First-principles data

With r2SCAN+U, with Ce³⁺ and U = 5 eV, we obtain for CeGa$_3$Pd$_2$ [#191] (U: 5, valence: 3) an electronic band gap from Hubbard-corrected r2SCAN with 4f states included of 0.00 eV.